Computed values

1. Na2Ag2MnCl6 (space group C2/m, no. 12): r²SCAN+U+rVV10 Ag 4d PDOS per atom integrated over occupied states 9.9, Ag 4d-band center vs. VBM (occupied states) -1.77 eV, Mn 3d PDOS per atom integrated over occupied states 5.2, Mn 3d-band center vs. VBM (occupied states) -3.24 eV, Cl 3p PDOS per atom integrated over occupied states 5.7, Cl 3p-band center vs. VBM (occupied states) -2.81 eV
2. Tl2PbCeSe4 (space group P2/m, no. 10): r²SCAN+rVV10 Ce 5d PDOS per atom integrated over occupied states 2.1, Ce 4f PDOS per atom integrated over occupied states 1.0, Ce 4f-band center vs. VBM (occupied states) -1.27 eV, Se 4p PDOS per atom integrated over occupied states 4.5, Se 4p-band center vs. VBM (occupied states) -2.25 eV
3. CuMgP2O7 (space group P21/c, no. 14): r²SCAN+U Cu 3d PDOS per atom integrated over occupied states 9.2, Cu 3d-band center vs. VBM (occupied states) -3.09 eV, P 3p PDOS per atom integrated over occupied states 1.1, P 3p-band center vs. VBM (occupied states) -5.52 eV, O 2p PDOS per atom integrated over occupied states 5.1, O 2p-band center vs. VBM (occupied states) -3.08 eV
4. Ca2RhGa7 (space group P-4m2, no. 115): r²SCAN Rh 4d PDOS per atom integrated over occupied states 8.5, occupied Rh 4d band center relative to the Fermi level -2.19 eV, Ga 4s PDOS per atom integrated over occupied states 1.1, occupied Ga 4s band center relative to the Fermi level -6.89 eV, Ga 4p PDOS per atom integrated over occupied states 2.3, occupied Ga 4p band center relative to the Fermi level -3.49 eV
5. Ni2Sb3Te (space group Pm, no. 6): r²SCAN Te 5s PDOS per atom integrated over occupied states 1.9, occupied Te 5s band center relative to the Fermi level -12.13 eV, Te 5p PDOS per atom integrated over occupied states 4.2, occupied Te 5p band center relative to the Fermi level -3.98 eV
6. ScPuSe2 (space group R-3m): r²SCAN Sc 3d PDOS per atom integrated over occupied states 1.9, occupied Sc 3d band center relative to the Fermi level -3.30 eV, Pu 6d PDOS per atom integrated over occupied states 2.2, Pu 5f PDOS per atom integrated over occupied states 5.6, occupied Pu 5f band center relative to the Fermi level -1.01 eV, Se 4p PDOS per atom integrated over occupied states 4.5
7. C7H10NO6P (space group P-1): r²SCAN+rVV10 O 2p PDOS per atom integrated over occupied states 4.9, O 2p-band center vs. VBM (occupied states) -3.15 eV, N 2p PDOS per atom integrated over occupied states 3.9, N 2p-band center vs. VBM (occupied states) -6.90 eV
8. Y3Pt2Zn (space group P4/mmm, no. 123): r²SCAN Y 4d PDOS per atom integrated over occupied states 2.2, occupied Y 4d band center relative to the Fermi level -2.60 eV, Pt 5d PDOS per atom integrated over occupied states 9.0, occupied Pt 5d band center relative to the Fermi level -3.49 eV, Zn 3d PDOS per atom integrated over occupied states 9.9, occupied Zn 3d band center relative to the Fermi level -7.37 eV
9. Ca5Pd2Ag (space group I4/mcm): r²SCAN Pd 4d PDOS per atom integrated over occupied states 9.7, occupied Pd 4d band center relative to the Fermi level -2.99 eV, Ag 4d PDOS per atom integrated over occupied states 9.9, occupied Ag 4d band center relative to the Fermi level -4.88 eV
10. Ca2SnN (space group P21/m, no. 11): r²SCAN Sn 5s PDOS per atom integrated over occupied states 1.7, occupied Sn 5s band center relative to the Fermi level -6.58 eV, Sn 5p PDOS per atom integrated over occupied states 2.9, occupied Sn 5p band center relative to the Fermi level -1.66 eV, N 2p PDOS per atom integrated over occupied states 4.9, occupied N 2p band center relative to the Fermi level -1.07 eV
11. LiRh (space group P-6m2, no. 187): r²SCAN Rh 4d PDOS per atom integrated over occupied states 8.4, occupied Rh 4d band center relative to the Fermi level -2.31 eV
12. PrNiP (space group P63/mmc, no. 194): r²SCAN Pr 5d PDOS per atom integrated over occupied states 2.2, occupied Pr 5d band center relative to the Fermi level -2.73 eV, Ni 3d PDOS per atom integrated over occupied states 8.9, occupied Ni 3d band center relative to the Fermi level -1.88 eV, P 3p PDOS per atom integrated over occupied states 3.9, occupied P 3p band center relative to the Fermi level -3.60 eV
13. NaLi4Cl5 (space group C2/m, no. 12): r²SCAN Cl 3p PDOS per atom integrated over occupied states 5.8, Cl 3p-band center vs. VBM (occupied states) -1.15 eV
14. Ag3Au (space group I4/mmm, no. 139): r²SCAN Ag 4d PDOS per atom integrated over occupied states 9.9, occupied Ag 4d band center relative to the Fermi level -4.70 eV, Au 5d PDOS per atom integrated over occupied states 9.8, occupied Au 5d band center relative to the Fermi level -4.33 eV
15. Sr2InTeSe5 (space group Cmc21): r²SCAN+rVV10 Se 4p PDOS per atom integrated over occupied states 4.8, occupied Se 4p band center relative to the Fermi level -3.01 eV
16. LaBiCu2O2S2 (space group P4mm, no. 99): r²SCAN Bi 6p PDOS per atom integrated over occupied states 1.4, Bi 6p-band center vs. VBM (occupied states) -5.09 eV, Cu 3d PDOS per atom integrated over occupied states 9.8, Cu 3d-band center vs. VBM (occupied states) -1.98 eV, O 2p PDOS per atom integrated over occupied states 4.8, O 2p-band center vs. VBM (occupied states) -4.00 eV